First-principles data

r²SCAN predicts that intermetallic Rh₂TaIn (I4/mmm, #139) has a resistivity–mean free path product along the worst axis of 36.2 ×10⁻¹⁶ Ω m². r²SCAN predicts that Ta3Ir4Ga (Pmmm) has a reflectivity for light of wavelength 450 nm of 54 %, a reflectivity for light of wavelength 550 nm of 50 %, a reflectivity for light of wavelength 633 nm of 48 % and a reflectivity for light of wavelength 650 nm of 47 %. r2SCAN+rVV10 shifted to the HSE06 gap predicts that AlHBr4 (C2/c) has an energy at which direct absorption first reaches 1 per micrometre of 5.13 eV, a computed absorption onset energy minus bandgap of 0.15 eV, an energy at which direct absorption first reaches 10 per micrometre of 5.55 eV, a direct-transition absorption coefficient α(589 nm) of 0.00 per μm and a maximum theoretical PV efficiency for a 0.5-micrometer-thick absorber (direct absorption only) of 0.0 %. r²SCAN predicts that Y3Mn2N6 (I4/mmm) has a mean interband ε″ (800–2500 nm) of 6.3.